DFT results

When the (100) face of tetragonal V4N3 (#139) (8.1 Å film) is calculated with r²SCAN, the workfunction is 3.41 eV. We ran HISS on a two-dimensional structure of Mg2MnCl6 and found that its EA is 2.51 eV. When a Te-for-Se substitution in orthorhombic Sc4As3Se (#65) (1 in 4) is calculated with PBEsol, the mean density of states in a window of roughly ±0.4 eV centred on E_F is 0.270 states/eV per atom. When a neutral Te monovacancy in tetragonal ordered HgS0.25Se0.25Te0.5 (#121) (32-atom cell) is calculated with HSE06, the theoretical maximum bandgap in the neighbourhood of the Fermi energy is 0.473 eV and the theoretical HOMO-LUMO gap is 0.473 eV. When a sheet of TiMo2S6 (Cm) (1 layer) is calculated with MS-PBEl, the E_vac − E_VBM is 6.17 eV. We ran SevenNet-l3i5 (machine-learned potential) on tetragonal Cr3Mn4 (#139) and found that its isotropic shear modulus μ (Hill approximation) is 74.59 GPa, its VRH Young's modulus is 209.8 GPa, its elastic constant C11 is 399.4 GPa, its elastic constant C12 is 352.2 GPa, its elastic constant C13 is 354.0 GPa and its elastic constant C33 is 443.0 GPa. We ran PBEsol on a Pt-for-Si substitution in L12 Ni3Si (1 in 8) and found that its mean density of states in a window of roughly ±0.4 eV centred on E_F is 0.929 states/eV per atom. When BaTiO3 (Pm) is calculated with r²SCAN, the a-axis lattice constant is 3.981 angstrom, the b lattice parameter is 3.981 angstrom and the unit cell dimension c is 4.085 angstrom. When a two-dimensional structure of monoclinic ordered MoSe0.5Te1.5 (#6) (1 layer) is calculated with HSE06+D3(BJ) (remark: doubtful: it includes the strain energy of another functional's geometry), the formation energy per atom is -0.21 eV atom⁻¹. We ran HSE06 on the (111) face of cubic Pt3In8Ga (#221) (3.7 Å film) and found that its theoretical energy gap is 0.00 eV. When a neutral Ni vacancy (site 1 of 3) in La2Ni4AuSb3 (P-4m2) (30-atom cell, from the pure elements) is calculated with r²SCAN, the E_f is 0.15 eV. We ran HSE06 on the (11-20) surface of Pt2NiAgAl6 (P3m1) (4.2 Å film) and found that its workfunction is 4.63 eV. When the (111) face of cubic Rb2ReCl6 (#225) (11.5 Å film) is calculated with HSE06 (remark: not the ground state), the theoretical energy gap is 3.03 eV. We ran PET-OMat-S (machine-learned potential) on a neutral As-on-Sb antisite defect in trigonal ordered Ga0.5Al0.5As0.5Sb0.5 (#156) (36-atom cell, from the pure elements) and found that its E_f is -0.66 eV. We ran PBEsol on a (110) slab of CrRh4 (about 13 Å thick ({210} on the underlying cubic axes), with Cu for the outermost Rh) and found that its ⟨d_NN⟩ is 2.580 angstrom, its height difference Δz between the highest and lowest atoms is 11.43 angstrom and its shortest interatomic distance between a substituted site and the remainder of the film is 2.498 angstrom. We ran LDA on the (010) face of monoclinic La2FeCoCGe2 (#8) (10.1 Å film) and found that its theoretical energy gap is 0.00 eV. When the (110) face of monoclinic HfO2 (#14) (10.8 Å film) is calculated with HSE06, the EA is 1.54 eV. In the lab, HfO2 (phase not stated) shows an electron affinity of 2.5 eV. We ran PBEsol on the (100) face of orthorhombic Sc5Bi (#65) (4.5 Å film) and found that its workfunction is 3.34 eV. We ran HSE06+SOC on a two-dimensional structure of ordered HfS1.75Se0.25 and found that its E_vac − E_VBM is 6.63 eV. We ran vdW-DF-C09 on the (010) face of orthorhombic HfCoSi (#62) (7.6 Å film) and found that its workfunction is 4.22 eV. When the (001) face of monoclinic Ca2LaSbO6 (#14) (4.1 Å film) is calculated with HSE06, the γ_surf is 1.46 J m-2. We ran r²SCAN on a Pb-for-Hg substitution in cinnabar-type HgSe (1 in 12) and found that its theoretical maximum bandgap in the neighbourhood of the Fermi energy is 0.839 eV and its theoretical HOMO-LUMO gap is 0.839 eV. Experimentally, undoped HgSe (F-43m) has a band gap of 0.0 eV (zero-gap material). We ran PBE0 on monoclinic LaYbH2O4 (#6) (remark: 4f levels left out) and found that its theoretical energy gap is 6.08 eV. We ran MACE-MPA-0 (machine-learned potential) on a Sb-for-Si substitution (site 5 of 5) in triclinic CaSi2O5 (#2) (1 in 8) and found that its ΔE_sub is 6.34 eV.